DFT results

When the etch step (*O)SiF3 + HF(g) → *OH + SiF4(g) (HF breaking the last Si-O back bond; once the site has reacted with 2 HF) on α-cristobalite SiO2(101) with 4.9 single silanols per nm² (1.63 nm² cell) is calculated with ωB97M-V//r2SCAN+rVV10 with a CCSD(T) cluster correction (remark: r2SCAN+rVV10 missed its lab check on barriers), the forward activation barrier starting from the adsorbed reactant is 1.44 eV, the energy of the TS referenced to the separated reactants is 0.84 eV and the activation energy of the reverse reaction, measured from the adsorbed products is 1.17 eV.